formula & method & lowest ΔE for place exchange with the second layer [eV] & energy barrier for O + H [eV] & barrier for the reaction of OH with atomic hydrogen [eV] & log₁₀ of the cleaning time t_clean in s \\
\hline
Pt/Ru(0001) under +1.5% strain at 400 °C and 100 Pa & PBE & 0.74 & 0.68 & 0.30 & -5.50 \\
platinum on the (111) face of rhodium (temperature 250 °C, pressure 100 Pa) & PBE & 0.29 & 0.77 & 0.20 & -4.04 \\